First-principles data

MnSc2VO6 (space group P1) (at 600 K) was studied in r2SCAN+U, where its frequency ω at which the normalized cumulative κL of 100 nm grains reaches 50% equals 91 cm⁻¹ and its frequency ω at which the normalized cumulative κL of 100 nm grains reaches 90% equals 227 cm⁻¹.
CaMg14NiO16 (space group Pmmm) (at 300 K) was studied in r2SCAN+U, where its frequency ω at which the normalized cumulative κL of 100 nm grains reaches 50% equals 147 cm⁻¹ and its frequency ω at which the normalized cumulative κL of 100 nm grains reaches 90% equals 349 cm⁻¹.
Within r²SCAN, Sr2WN3 (space group P-1) (at 300 K) is found to have a frequency ω at which the normalized cumulative κL of 100 nm grains reaches 50% of 62 cm⁻¹ and a frequency ω at which the normalized cumulative κL of 100 nm grains reaches 90% of 169 cm⁻¹.
Within r2SCAN+U, Mg2Ni2Ta2O9 (space group P-3c1) (at 600 K) is found to have a frequency ω at which the normalized cumulative κL of 100 nm grains reaches 50% of 69 cm⁻¹ and a frequency ω at which the normalized cumulative κL of 100 nm grains reaches 90% of 172 cm⁻¹.